{"compound": "Fe2Co", "space_group": "No. 187", "system": "palladium dopant on a cobalt site, 1 out of 18", "method": "r²SCAN+rVV10", "remark": "doubtful: the cells may be in different spin or electronic states, so their differences needn't come from the stated change", "substitutional energy [eV]": -23.97}